First-principles data

Compound & Symmetry & Case & Functional & Remark & E_surf [J/m²] \\
\hline
PtPb2 (100) surface & I4/mcm & 10.5 Å thick & GGA-PBEsol & - & 0.52 \\
FeCoGa (100) surface & I4mm & 4.3 Å thick & BEEF-vdW & doubtful: it includes the strain energy of another functional's geometry & 1.96 \\
Mg5Ni (110) surface & P4/mmm & 8.8 Å thick & r2SCAN+rVV10 & - & 1.04 \\
Sc4AsSe4 (110) surface & I4/m & 12.0 Å thick & HSE & doubtful: it includes the strain energy of another functional's geometry & 0.89 \\